{"compound": "rhombohedral GaCdSbS", "space_group": "R3m", "system": "-1.6% biaxial strain in the (11-20) plane", "method": "HSE03", "computed smallest direct gap [eV]": 0.712}
{"compound": "full-Heusler AlFe2Ta", "method": "LC-ωPBE", "computed smallest direct gap [eV]": 6.549}
{"compound": "orthorhombic BiNO2F6", "space_group": "Cmmm", "method": "HSEsol", "computed smallest direct gap [eV]": 5.297}
{"compound": "RuAsSe", "space_group": "P21/c", "method": "DD-RSH-CAM", "computed smallest direct gap [eV]": 1.512}
{"compound": "tetragonal ZrCu4S4", "space_group": "I-42m", "method": "r²SCAN+SOC", "computed smallest direct gap [eV]": 1.957}
{"compound": "α-sodium aluminate", "space_group": "R-3m", "method": "MS-B86bl", "computed smallest direct gap [eV]": 5.359}
{"compound": "Ga2AlNP2", "space_group": "Imm2", "system": "-1% biaxial strain in the (001) plane", "method": "revPBE0", "computed smallest direct gap [eV]": 1.801}
{"compound": "BaTa2O6", "space_group": "P4/mmm", "method": "GGA-PBEsol", "computed smallest direct gap [eV]": 2.497, "experiment": "BaTa2O6 (tetragonal, P4/mbm): band gap 3.8 eV"}
{"compound": "orthorhombic CuLuSrS3", "space_group": "Cmcm", "method": "GGA-PBEsol", "computed smallest direct gap [eV]": 1.379}
{"compound": "trigonal ordered MgS0.25Se0.25Te0.5", "space_group": "P3m1", "method": "GGA-PBEsol", "computed smallest direct gap [eV]": 1.578}
{"compound": "trigonal Ca2SrO3", "space_group": "P-3m1", "system": "at 4 GPa", "method": "SOGGA11", "computed smallest direct gap [eV]": 3.834}
{"compound": "ZrFeIrIn", "space_group": "F-43m", "system": "on the lattice of TiFeIrIn", "method": "SCAN", "remark": "doubtful: the gap is so narrow that the bands may be crossed or inverted", "computed smallest direct gap [eV]": 0.080}
{"compound": "cubic copper nitride", "system": "+2.4% biaxial strain in the (110) plane", "method": "HSE", "computed smallest direct gap [eV]": 1.567, "energy relative to the unstrained cell [meV/atom]": 7.870, "mean in-plane stress, positive in tension [GPa]": 3.698, "experiment": "Cu3N (Pm-3m): smallest direct gap 1.79 eV (direct Tauc gap, N-rich film sputtered in pure N2 at 3.5 Pa, surface oxidised, transmission)"}
{"compound": "cubic ordered Hg0.25Mg0.75Se", "space_group": "P-43m", "method": "optB86b-vdW", "computed smallest direct gap [eV]": 1.313}
{"compound": "In5AlAs6", "space_group": "P-4m2", "method": "HSE", "computed smallest direct gap [eV]": 0.714}
{"compound": "tetragonal Sn2MgS2Se", "space_group": "I4/mmm", "method": "MGGAC", "computed smallest direct gap [eV]": 1.139}